First-principles data

gas-phase dissociative electron attachment e⁻ + MoCpH2 → MoH2⁻ + Cp by r2SCAN-D4//ωB97X-D3(BJ) (remark: not checked against measurements) → 0 K thermochemical limit for the reaction 2.26 eV
α-quartz SiO2, point defect N_O, total magnetic moment 1 μB for q = 0 and 0 μB for q = -1 by DD-r2SCAN (remark: such barriers missed their lab check, and real ones can be far lower) → classical electron capture barrier at charge 0 from the configuration coordinate diagram 2.22 eV, nonradiative electron capture barrier in the Marcus approximation, charge state 0 before capture 2.23 eV
Mo3Si (Pm-3n), interstitial F, under 1 bar of F2, if no compound forms by RPBE on rescaled r2SCAN geometries (remark: not checked against measurements) → log₁₀ ceq (dissolved F atoms per host atom, T = 100 °C) -36.7, log₁₀ ceq (dissolved F atoms per host atom, T = 400 °C) -22.0, log₁₀ ceq (dissolved F atoms per host atom, T = 800 °C) -15.2
O(2×2)/Ru(0001) surface with hcp-site O at 1/4 ML coverage, surface Ru atom (bonded to H, O and 9 Ru; 1.1 Å below the adsorbate-free surface's top heavy atom; one of 3 alike) beside reacted HCl (split into Cl (on Ru) and H (on Ru)), 0.99 nm⁻² coverage by r2SCAN ΔSCF on r2SCAN+rVV10 geometries (remark: other products may be lower) → ruthenium 3d5/2 electron binding energy below the Fermi level after calibration against a single experimental peak 280.11 eV, binding energy offset of the ruthenium 3d5/2 photoemission peak from the substrate's own peak 0.12 eV, initial-state part of BE(Ru 3d5/2) − BE(substrate Ru 3d5/2) 0.20 eV, ΔBE_final(Ru 3d5/2) vs. substrate peak -0.08 eV
Al/Ta co-substituted ZrO2 (monoclinic, P21/c) with cation fractions of 6.25% and 6.25%, respectively, coherent with the (001) plane of the polar phase at -2% biaxial strain, in its own most stable orientation, one SQS supercell (Zr28Al2Ta2O64) by DFT-LDA (remark: not checked against measurements) → εr^S (static, mean) 19.1, static κ normal to the film at fixed strain, long axis out-of-plane, 2-fold axis in-plane 16.0, direction-averaged optical permittivity 5.30, minimum principal value of the static relative permittivity tensor at fixed strain 15.8, intermediate principal static dielectric constant (strain-clamped) 20.3, ε_max^S (static, largest principal value) 21.0
Pca2₁ Hf0.5Zr0.5O2 with 3.12% Mn on cation sites, compensated by vacancies on 1.56% of O sites, zero pressure, one Zr16Hf15MnO63 SQS by r2SCAN+rVV10 → volume per cation 33.53 Å^3, mean polar shift of the anions from ideal fluorite positions 0.276 Å, overall spin moment of the cell obtained from a parallel-spin initial guess 5 μB
one Ca atom on free-standing graphene with a single C vacancy whose 3 rim atoms are replaced by N by RPBE on r2SCAN+rVV10 geometries (remark: not checked against measurements) → ΔE‡ for passage through the sheet, relative to the landing site 4.76 eV
c-In2O3, point defect Ni_In, charge -1, spin 1, on the In site with 6 O at a mean 2.18 Å, about S6 symmetry, nucleus: In with 6 O at 2.15 to 2.23 Å, 3.3 Å from the atom with the most spin, mean of 6 alike by PBEsol on HSE06 geometries → ¹¹⁵In nuclear quadrupole coupling constant -97.3 MHz, Voronoi spin population of the atom -0.002 electrons
CuAl2 (I4/mcm, No. 140), interstitial B diffusion by r2SCAN+rVV10 on rescaled r2SCAN geometries (remark: not checked against measurements) → migration energy for three-dimensional diffusion excluding zero-point energy 1.78 eV, energy barrier to diffusion in 3D with zero-point vibrational energy from r2SCAN 1.76 eV
TiN(001)/a-SiO2/TiN(001) stack with 1.7 extra O atoms per nm², Ti atom (bonded to 1 O at 2.00 Å and 5 N at 2.08 to 2.28 Å; in the electrode's outer plane) in a stack by r²SCAN (remark: one small model of the interface) → Ti Bader charge (ground state) 2.02 e
InGaZnO4 in the amorphous state, O atom (bonded to 3 Ga; 2.81 Å from the defect) at interstitial H (charge -1; as a hydroxyl; nearest metals Zn at 2.4 Å, Ga at 2.5 Å, Ga at 2.5 Å, In at 2.7 Å and Zn at 3.2 Å) by LAK on r2SCAN geometries (remark: such values missed their lab check; a learned potential made the glass; metals trap two of the electrons, and in HSE06 such forms are almost never as stable as charge +1; includes a lasting rearrangement of the glass) → C_Q(¹⁷O) 4.36 MHz
reaction TiCpCl2* → TiCpCl* + Cl* on Si-terminated C54-TiSi2(111) by rev-vdW-DF2 → Ti-Cl bond length in the transition state (breaking bond) 3.42 Å, absolute value of the transition-state imaginary frequency, frozen slab 34 cm⁻¹, transition-state net Bader charge of the adsorbate -0.30 e, zero-point energy correction to the forward activation energy -0.02 eV
a-SiO2/a-InGaZnO4 stack (model 2), O vacancy with added H (charge +3; 0.4 Å into the amorphous InGaZnO4 from the interface; nearest its centre are H at 0.0 Å, O at 1.0 Å and O at 1.8 Å) in a stack by PBEsol on HSE06 geometries (remark: atoms' shifts narrowly missed their lab check; one small model of the interface; includes a wider rearrangement of the stack; atoms move off their sites; the passivant doesn't stay bonded at the defect) → initial-state ΔBE(O 1s) due to the defect (single atom, lower ΔBE of 2 site types 3.6 Å from defect center) 1.22 eV, initial-state contribution to the defect-induced O 1s binding-energy shift ΔEB of an individual atom 3.6 Å from the defect center (algebraically higher of 2 distinct shifts at that distance) 1.85 eV, change in initial-state O 1s binding energy caused by the defect at one atom 3.8 Å from its centre 0.97 eV
Si dangling bond with three Si back-bonds in the near-interface region of Si(001) covered by Al2O3, 0.9 Å into the Si from interface 1, the upper (001) face of Si against Al2O3, total charge 0, reaction: Si• + HF → Si-F + H by HISS (remark: one path at one site in one model; the start was held apart, and is no minimum; the released atom ends up bonded, not free; more than one step, with one saddle converged; the path dips below its start; not checked against measurements) → barrier for the forward reaction 0.73 eV
bare Mo(110) surface, reaction Mo(CO)6 → Mo(CO)5* + CO* at a full inhibitor layer of butylphosphonic acid (bound by BuPO3H2 → PC4H10O3* + ½ H2; 5.9 per nm²), 1.54 nm² supercell, gas pressure 10 Pa by transition-state theory on optB88-vdW//r2SCAN+rVV10 (remark: not checked against measurements; a surface atom is drawn up, over an unknown barrier; from a constrained structure, not a true saddle; its electronic state is in doubt; the inhibitors move aside, over an unknown barrier; with estimated vibrations) → log10 of the surface reaction rate constant relative to the adsorbed state, k in s⁻¹, T = 250 °C -61.7
LuAu3Al7 (R-3c, No. 167), r2SCAN-relaxed structure by PBEsol + Boltzmann transport with a constant mean free path (remark: the same calculation in r2SCAN missed its lab check; so anisotropic that a polycrystal's value can lie far from the mean) → apparent carrier conc. n_Hall at 295 K (from magnitude of avg. RH) 0.691 ×10²² cm⁻³, Hall mobility per nm of mean free path at 295 K 3.39 cm²/(V s)
gas-phase ion-pair formation e⁻ + ZrMeCl2 → ZrCl2⁺ + CH3⁻ + e⁻ by ωB97M-V//ωB97X-D3(BJ) (remark: not checked against measurements) → 0 K thermochemical limit for the reaction 10.32 eV
orthorhombic antipolar Hf0.5Zr0.5O2 (space group No. 61, Pbca) containing magnesium on 9.38% of its cation sites and charge-balancing oxygen vacancies on 4.69% of its O sites, zero pressure, one Zr15Hf14Mg3O61 SQS by r2SCAN+rVV10 → mean atomic charge of Mg from Bader analysis 1.77 e, mean atomic charge of Hf from Bader analysis 2.71 e, mean atomic charge of Zr from Bader analysis 2.68 e, mean atomic charge of O from Bader analysis -1.37 e
untwisted (0°) bilayer of CdBr2 atop InSe with the bottom-to-top stacking sequence AbbA BcA, site order bottom to top, uppercase = anion, coherently strained layers by rev-vdW-DF2 with spin-orbit coupling (remark: not checked against measurements) → E_VBM relative to the top-surface vacuum level, at k = Γ + 0.25(K − Γ) -6.061 eV, VBM weight on layer 1 from the bottom 94 %, VBM weight on layer 2 from the bottom 6 %, conduction band minimum at Γ relative to the top vacuum level -4.660 eV, share of the CBM partial charge density in layer 1 from the bottom 73 %, share of the CBM partial charge density in layer 2 from the bottom 27 %
free pair of neutral helium and antimony atoms, unrestricted formalism, lowest electronic state obtained by scalar-relativistic r2SCAN → ⟨S²⟩ value at R = 0.35 Å 0.76, ⟨S²⟩ value at R = 0.4 Å 0.76, ⟨S²⟩ value at R = 0.45 Å 0.76, ⟨S²⟩ value at R = 0.5 Å 0.76, ⟨S²⟩ value at R = 0.6 Å 0.76, ⟨S²⟩ value at R = 0.7 Å 0.76
atomic bromine adsorbed as a layer on Si-terminated tetragonal WSi2(112), lateral cell area: 1.24 nm² by rev-vdW-DF2 (remark: the surface itself rearranges) → work function Φ at 9.6 nm⁻² 5.28 eV, average net Bader charge on each adsorbate at 9.6 nm^-2 -0.58 e
SiMe3(NHSiMe3) adsorbed on Si(100)-(2×1), with one NH2 and one H on each dimer, and every NH2 on the same side of the row, 0.85 intact molecules per nm² by r2SCAN+rVV10 (remark: not checked against measurements) → adsorption energy E_ads (negative = exothermic) -0.64 eV
oxygen vacancy with 2 incorporated hydrogen atoms near the interface of amorphous Al2O3 on amorphous InGaZnO4, within non-crystalline Al2O3, 1.2 Å from interface no. 1 by TASK (remark: one site in one model; a metastable level in HSE06; the passivant doesn't stay bonded at the defect; includes a wider rearrangement of the stack; its depth differs with its charge; the same calculation in HSE06 missed its lab check) → E(+3/+2) − EV, with EV of amorphous InGaZnO4 1.01 eV
adlayer of cod on Al/Ir-terminated IrAl(110), 1.79 nm² cell, cod: 1,5-cyclooctadiene by rev-vdW-DF2 (remark: not checked against measurements; a forced packing, past saturation) → integral adsorption energy per adsorbate at 3.9 nm⁻² (negative if bound) -0.68 eV, integral adsorption energy per adsorbate at 4.5 nm⁻² (negative if bound) 0.37 eV
yttrium-doped tetragonal ZrO2 (space group P42/nmc) with Y on 6.25% of its cation sites and compensating vacancies on 1.56% of its O sites, coherent with the (111) plane of the polar phase at +1% biaxial strain, in its own most stable orientation, one SQS supercell (Zr30Y2O63) by r²SCAN (remark: not checked against measurements; the tetragonal cell is distorted, and is tetragonal only on average) → direction-averaged optical permittivity 4.96
splitting of a free CHFBrI molecule into neutral CHFI and Br fragments by B2GP-PLYP-D3(BJ)//ωB97X-D3(BJ) (remark: not checked against measurements) → bond dissociation energy at 0 K 2.68 eV
a free-standing (011) film of 5 cation layers cut from polar orthorhombic (Pmn21) HfO2, indexed on a 3.4 × 5.1 × 3.8 Å cell, at +1.5% biaxial strain, bare by r2SCAN on r2SCAN+rVV10 geometries (remark: not checked against measurements) → E_bulk(parent crystal, same strain) − E_bulk(monoclinic P21/c, unstrained) 135.4 meV per cation, vacuum level difference between the polar faces (positive minus negative) 0.00 eV
cleavage of the Ge–H bond in the germanium cluster model Ge(GeH3)F2–H by HF in aqueous solution, extra explicit waters: 3, etchant: 1 M, mechanism: associative by ωB97M-V/C-PCM//B3LYP-D4 (remark: this method missed its lab check; the change with temperature is unreliable; ωB97M-V's barriers for Ge and SiGe are far above those from measured etch rates) → decadic logarithm of the Eyring–Polanyi rate per bond in s⁻¹ at 80 °C with etchant at 1 mol dm⁻³ -6.0
a-InGaZnO (In:Ga:Zn = 2:1:1), In atom (bonded to 6 O; 3.55 Å from the defect) at an O vacancy (charge +2; the missing O was bonded to 1 In and 2 Ga; nearest metals Ga at 2.3 Å, In at 2.5 Å, Ga at 2.6 Å, In at 3.1 Å and In at 3.6 Å) by LAK on r2SCAN geometries (remark: such values missed their lab check, which had only other elements; a learned potential made the glass) → ¹¹⁵In quadrupolar coupling constant C_Q -225 MHz
amorphous Si3N4 with 4.3 NH2 and 4.3 NH per nm², (ethylcyclopentadienyl)(pyrrolyl)ruthenium adsorbed on a full inhibitor layer of acetylacetone (enol) (bound by Hacac + NH2* → C5H7O2* + NH3; 3.4 per nm²), less one molecule per cell,, 1.16 nm² cell by rev-vdW-DF2//r2SCAN+rVV10 (remark: not checked against measurements; one patch of a glass that a learned potential made; the slab has a lower form) → adsorption energy of the intact molecule, negative when bound -0.72 eV
IrSi (Pnma), free-standing 0.42 nm diameter [001] nanowire, 6 atoms per repeat, as Ir3Si3 by RPBE on rescaled r2SCAN geometries (remark: partly reconstructed from the ideal cut) → broadened density of states at the Fermi level (EF in the band gap) 0.0475 states/(eV atom)
trilayer WS2–MoS2–WS2 stacked AbA–BcB–CbC from the bottom up, site order bottom to top, uppercase = anion, coherently strained layers by DFT-LDA (remark: not checked against measurements; the LDA lacks long-range dispersion) → interlayer binding energy per interface 12.73 meV Å⁻²